Calculated properties

formula & space group & functional & mean free-carrier plasma frequency ωpl [eV] \\
\hline
Rh5 Si3 & Pbam & r2SCAN, from the Fermi surface & 2.79 \\
Au1 Cu1 Te1 & Pnma & r2SCAN, from the Fermi surface & 2.04 \\
Ag2 Hg1 Zn2 & I4/mmm & r2SCAN+rVV10, from the Fermi surface & 7.90 \\
Nb5 Si3 & I4/mcm & r2SCAN, from the Fermi surface & 3.67 \\